transition-state theory on optB88-vdW//r2SCAN+rVV10 (no better than guessing on published processes) gives the initial uptake of HfCl4 after the inhibitor 1-hexene (100 Pa; a layer with a one-molecule gap in each cell wherever it stays) on W(110) (clean) vs. a-SiO2 (4.1 OH nm⁻²) (10 Pa precursor partial pressure) (remark: r2SCAN+rVV10 missed its lab check on sticking probabilities; first steps on ideal surfaces, not a film's selectivity; one patch of a glass that a learned potential made; the limits are for a further step that takes 1 s or no time; the slab has a lower form; this approach missed its lab check on selectivity; uptake on SiO2 is rough; uptake on W(110) is rough) a lower limit of log10 of the uptake rate on W(110) over that on SiO2 (150 °C) of -2.0, a lower limit of log10 of the uptake rate on W(110) over that on SiO2 (250 °C) of -5.1, a lower limit of log10 of the uptake rate on W(110) over that on SiO2 (350 °C) of -7.0, a upper limit of log10 of the uptake rate on W(110) over that on SiO2 (150 °C) of -0.2, a upper limit of log10 of the uptake rate on W(110) over that on SiO2 (250 °C) of -0.7 and a upper limit of log10 of the uptake rate on W(110) over that on SiO2 (350 °C) of -1.2.